DFT results

Crystal	Case	Functional	Remark	Result
bilayer of PtSSe (Se-Pt-S from the bottom) on HfS₂ in AbC BaC stacking	anion positions in capital letters, lowest plane first, strained to remove the lattice mismatch	rev-vdW-DF2	not checked against measurements; sensitive to the choice of valence shells	total energy relative to the AbC AcB stacking 17.75 meV per unit cell; vertical separation between the closest atomic planes of neighboring layers 3.102 Å
antiparallel bilayer of CdI2-type ZnI2 in AbC CbA stacking	stacking listed bottom to top, anions in uppercase	LDA	not checked against measurements	total energy relative to the AbC AcB stacking 62.52 meV per unit cell; vertical separation between the closest atomic planes of neighboring layers 4.120 Å
vertically stacked bilayer of ZrSSe over SnSe₂ (ZrSSe ordered Se-Zr-S from below) in AbC CbA stacking	anion positions in capital letters, lowest plane first, strained to remove the lattice mismatch	HSE06-D3(BJ) on r2SCAN+rVV10 geometries	not checked against measurements; sensitive to the layer spacing, which this method didn't relax	total energy relative to the AbC AcB stacking 108.64 meV per unit cell
vertically stacked bilayer of HfSSe over ZrS₂ (HfSSe ordered S-Hf-Se from below) in AbC CbA stacking	anion positions in capital letters, lowest plane first, strained to remove the lattice mismatch	optB86b-vdW	not checked against measurements; sensitive to the choice of valence shells	total energy relative to the AbC AcB stacking 61.34 meV per unit cell; vertical separation between the closest atomic planes of neighboring layers 3.469 Å
bilayer of PtSSe (S-Pt-Se from the bottom) in AbC BaC stacking	stacking listed bottom to top, anions in uppercase	r2SCAN+rVV10	not checked against measurements	total energy relative to the AbC AcB stacking -9.18 meV per unit cell; change in electrostatic potential from the bottom vacuum to the top vacuum 1159.8 mV; 2D electron density lost by the bottom layer to the top layer 9.88 ×10¹² cm⁻²
vertically stacked bilayer of SnSSe over ZrS₂ (SnSSe ordered S-Sn-Se from below) in AbC CbA stacking	anion positions in capital letters, lowest plane first, strained to remove the lattice mismatch	r2SCAN+rVV10	not checked against measurements	total energy relative to the AbC AcB stacking 74.19 meV per unit cell; vertical separation between the closest atomic planes of neighboring layers 3.658 Å; change in electrostatic potential from the bottom vacuum to the top vacuum 380.7 mV
a bilayer of ZrSSe (S-Zr-Se from the bottom) midway between AbC AcB and AbC BaC stacking	sites lettered from the bottom, anions in capitals	HSE06-D3(BJ) on r2SCAN+rVV10 geometries	not checked against measurements; sensitive to the layer spacing, which this method didn't relax	total energy relative to the AbC AcB stacking 20.38 meV per unit cell
van der Waals heterobilayer of MgBr₂ on ZrSe₂, antiparallel, AbC CbA stacked	anion positions in capital letters, lowest plane first, strained to remove the lattice mismatch	rev-vdW-DF2	not checked against measurements; sensitive to the choice of valence shells	total energy relative to the AbC AcB stacking 62.90 meV per unit cell; vertical separation between the closest atomic planes of neighboring layers 3.737 Å
bilayer of ZrSSe (S-Zr-Se from the bottom) on PtSe₂ in AbC BaC stacking	anion positions in capital letters, lowest plane first, strained to remove the lattice mismatch	r2SCAN+rVV10	not checked against measurements	total energy relative to the AbC AcB stacking -15.48 meV per unit cell; vertical separation between the closest atomic planes of neighboring layers 3.073 Å; change in electrostatic potential from the bottom vacuum to the top vacuum -40.1 mV; interlayer C-mode frequency (rigid-layer approximation) 15.1 cm^-1; rigid-layer breathing mode frequency 30.7 cm^-1; 2D electron density lost by the bottom layer to the top layer 0.03 ×10¹² cm⁻²
ZrSSe/HfSe₂ van der Waals bilayer midway between AbC AcB and AbC BaC stacking, upper ZrSSe layer with S facing HfSe₂, Se facing vacuum and Zr in between	anion positions in capital letters, lowest plane first, strained to remove the lattice mismatch	optB86b-vdW	not checked against measurements; sensitive to the choice of valence shells	total energy relative to the AbC AcB stacking 10.33 meV per unit cell; vertical separation between the closest atomic planes of neighboring layers 3.141 Å
an antiparallel bilayer of MgBr2 on SnSe2 in AbC CbA stacking	sites lettered from the bottom, anions in capitals, strained to a common lattice	LDA	not checked against measurements	total energy relative to the AbC AcB stacking 51.76 meV per unit cell; vertical separation between the closest atomic planes of neighboring layers 3.765 Å; change in electrostatic potential from the bottom vacuum to the top vacuum 63.5 mV
van der Waals heterobilayer of ZnBr₂ (CdI₂ structure) on SnSe₂, antiparallel, in AbC BaC stacking	anion positions in capital letters, lowest plane first, strained to remove the lattice mismatch	r2SCAN+rVV10	not checked against measurements	total energy relative to the AbC AcB stacking 1.84 meV per unit cell; vertical separation between the closest atomic planes of neighboring layers 3.268 Å; change in electrostatic potential from the bottom vacuum to the top vacuum 88.9 mV; rigid-layer breathing mode frequency 26.4 cm^-1; 2D electron density lost by the bottom layer to the top layer -2.46 ×10¹² cm⁻²
an antiparallel bilayer of CdCl2 midway between AbC AcB and AbC BaC stacking	sites lettered from the bottom, anions in capitals	HSE06-D3(BJ) on r2SCAN+rVV10 geometries	not checked against measurements; sensitive to the layer spacing, which this method didn't relax	total energy relative to the AbC AcB stacking 14.81 meV per unit cell